With PET-OMat-S (machine-learned potential), we obtain for Pb₄CaTe₂Se₃ (Cm) a volume of 31.6 A^3/atom.
With DFT-r2SCAN, we obtain for Rb3CrH6 (Fm-3m) a volume of 17.2 A^3/atom.